{"formula": "Pd₃Hg₄", "sg": "Immm, no. 71", "xc": "MACE-MPA-0 (machine-learned potential)", "frequency of the lowest Γ-point optical mode (negative values denote imaginary frequencies) [cm-1]": 28.69}
{"formula": "KIrSe2", "sg": "R-3m", "case": "on the lattice of KIrS2", "xc": "GGA-PBEsol", "bulk elastic modulus [GPa]": 113}
{"formula": "Sc₄CoRu₃C₈", "sg": "I4̄2m, no. 121", "case": "at a pressure of 1.5 GPa", "xc": "r²SCAN", "relative change in volume ΔV/V_0 [%]": -0.711}
{"formula": "PtPd₂Ge₄", "sg": "R3̄m, no. 166", "xc": "r²SCAN", "crystallographic density D_x [g/cm3]": 9.464, "average nearest-neighbor distance [Å]": 2.547, "a [Å]": 3.946, "unit-cell parameter c [Å]": 27.26, "mean distance d_avg of the 8 nearest atoms from the Pd site [Å]": 2.625}
{"formula": "Ti₃Pt₃Ge₂Si", "sg": "Imm2, no. 44", "case": "under biaxial strain of -1.6% in the (001) plane", "xc": "r²SCAN", "a [Å]": 4.119, "unit cell dimension b [Å]": 12.37, "unit-cell parameter c [Å]": 6.042, "crystallographic density D_x [g/cm3]": 9.736, "average nearest-neighbor distance [Å]": 2.530, "d_min(Pt–first shell) [Å]": 2.504}
{"formula": "Zr5TiGa2C2", "sg": "Amm2", "xc": "MACE-MPA-0 (machine-learned potential)", "formation energy per atom [eV/atom]": -0.69}
{"formula": "In₂Ga₃Al₃P₈", "sg": "P3m1, no. 156", "xc": "PET-OMat-S (machine-learned potential)", "remark": "without LO-TO splitting", "ω_max(Γ) [cm-1]": 441}
{"formula": "Sc₃GaO", "sg": "C2/c, no. 15", "xc": "MACE-MPA-0 (machine-learned potential)", "mean atomic volume [Å3/atom]": 17.9}
{"formula": "PbTa₂O₆", "sg": "P3̄1m, no. 162", "xc": "MACE-MPA-0 (machine-learned potential)", "mean atomic volume [Å3/atom]": 15.0}
{"formula": "C₂H₇N₃S₂", "sg": "P1̄, no. 2", "xc": "HSE06+D3(BJ)", "computed bandgap [eV]": 2.58}
{"formula": "Ni₃Ag₂CuSn₂", "sg": "Pm, no. 6", "xc": "vdW-DF-cx", "remark": "doubtful: it includes the strain energy of another functional's geometry", "formation energy per atom [eV/atom]": -0.03}
{"formula": "VZnGa₂", "sg": "I4̄m2, no. 119", "xc": "DFT-LDA", "mean atomic volume [Å3/atom]": 13.7}
{"formula": "Ag₂BiAlSe₄", "sg": "C2/m, no. 12", "xc": "r²SCAN", "formation energy per atom [eV/atom]": -0.43}
{"formula": "Fe4Ni2InGa", "sg": "P-4m2", "case": "on the lattice of Fe4Ni2AlGa", "xc": "r²SCAN", "average nearest-neighbor distance [Å]": 2.451, "mean distance d_avg of the 8 nearest atoms from the In site [Å]": 2.522}
{"formula": "ScInGaCrO₆", "sg": "R3, no. 146", "xc": "HSE", "net magnetization [μB per atom]": 0.30}
{"formula": "PdAu₂In₂", "sg": "P3̄m1, no. 164", "xc": "LDA (VWN)", "computed bandgap [eV]": 0.00}
{"formula": "Hg₃Zn₃S₄Te₂", "sg": "P3m1, no. 156", "xc": "PET-OMat-S (machine-learned potential)", "formation energy per atom [eV/atom]": -0.34}
{"formula": "NbVN₂", "sg": "P6̄m2, no. 187", "xc": "MS2", "density of states N(E) averaged over approximately E_F ± 0.4 eV [states/eV per atom]": 0.184}
{"formula": "NbW₂AgAl₅", "sg": "C2, no. 5", "case": "under biaxial strain of -1% in the (100) plane", "xc": "r²SCAN", "largest Ag–ligand distance in the first coordination shell [Å]": 2.994, "out-of-plane strain normal to (100) [%]": 1.185}
{"formula": "bcc Cs", "xc": "r²SCAN", "bulk elastic modulus [GPa]": 2, "lab value": "bulk modulus 2.1 GPa (bcc)"}
{"formula": "NiTa₂H₁₂", "sg": "P1̄, no. 2", "xc": "r²SCAN", "density of states N(E) averaged over approximately E_F ± 0.4 eV [states/eV per atom]": 0.161}
{"formula": "Al₇P₅Sb₂", "sg": "R3m, no. 160", "xc": "r2SCAN+D3(BJ)", "m_h* (harmonic average over directions) [m_e]": 0.283}
{"formula": "La₂PtNi", "sg": "Pmc2₁, no. 26", "xc": "r²SCAN", "density of states N(E) averaged over approximately E_F ± 0.2 eV [states/eV per atom]": 0.682}
{"formula": "Ga₂B₃N₅", "sg": "Cm, no. 8", "case": "under biaxial strain of -1.5% in the (010) plane", "xc": "GGA-PBEsol", "remark": "doubtful", "m_h* (harmonic average over directions) [m_e]": 0.648}
{"formula": "FeCo₂PtN", "sg": "P4/mmm, no. 123", "xc": "HSE", "net magnetization [μB per atom]": 1.41}
{"formula": "MnCo₅Al₆", "sg": "Cmmm, no. 65", "xc": "r²SCAN", "remark": "doubtful", "mean atomic volume [Å3/atom]": 11.8}
{"formula": "Al₂NP", "sg": "R3m, no. 160", "case": "(101̄0) in-plane biaxial strain of +1.6%, no out-of-plane cell relaxation", "xc": "rev-vdW-DF2", "reflectance R at λ = 589 nm [%]": 24.88, "index of refraction n for 589 nm light": 2.981, "589 nm extinction coefficient": 0.155, "index of refraction n for 193 nm light": 2.225, "193 nm extinction coefficient": 2.203}
{"formula": "TiZn₇", "sg": "Fm3̄m, no. 225", "xc": "PET-OMAD-S (machine-learned potential)", "mean atomic volume [Å3/atom]": 14.3}
{"formula": "Li₁₀SiP₂S₁₂", "sg": "P4₂mc, no. 105", "xc": "PBEsol+D3(BJ)", "computed lowest direct band-gap energy E_dir [eV]": 2.543}
{"formula": "FrCrSe2", "sg": "R-3m", "xc": "DD-r2SCANH", "net magnetization [μB per atom]": 0.75}
{"formula": "TaCr2Ga", "sg": "P4/mmm", "xc": "SCAN", "density of states N(E) averaged over approximately E_F ± 0.2 eV [states/eV per atom]": 0.564, "Fermi velocity averaged over the Fermi surface [10⁵ m/s]": 3.494, "near-E_F spin polarization [%]": -51.31, "max. atomic spin moment m_s [Bohr magnetons]": 2.203}
{"formula": "CoNi₂In₃", "sg": "P3̄m1, no. 164", "xc": "r2SCAN+rVV10", "mean atomic volume [Å3/atom]": 15.1}